With RPBE at r²SCAN's lattice, we obtain for B_{Ga} in GaN (charge 0, C3v symmetry) an average distance between the defect B atom and 4 neighboring N atoms of 1.655 Å.